{"compound": "wurtzite AlN", "space_group": "P63mc", "system": "B on Al's site next to Ca on Al's site, charge +1, spin 1, about C1 symmetry, nucleus: N with 3 Al at 1.90 to 1.92 Å and 1 Ca at 2.25 Å, 3.15 Å from the atom with the most spin", "method": "r²SCAN on HSE06 geometries", "remark": "in a test radical the isotropic part was over 25% off the all-electron value", "isotropic part of the nitrogen-14 hyperfine tensor [MHz]": 20.3, "dipolar hyperfine coupling T of ¹⁴N (A∥ = A_iso + 2T) [MHz]": 16.6}
{"compound": "c-boron nitride", "system": "carbon–vacancy complex (C_B–V_B), charge 0, spin 1, about Cs symmetry, nucleus: N with 3 B at 1.51 to 1.52 Å, with the most spin", "method": "DD-PBE0 on HSE06 geometries", "isotropic part of the nitrogen-14 hyperfine tensor [MHz]": 24.7, "dipolar hyperfine coupling T of ¹⁴N (A∥ = A_iso + 2T) [MHz]": 14.4, "¹⁴N quadrupole coupling constant e²qQ/h [MHz]": 1.62, "spin-up minus spin-down electron count in the atom's Voronoi cell [electrons]": 0.541}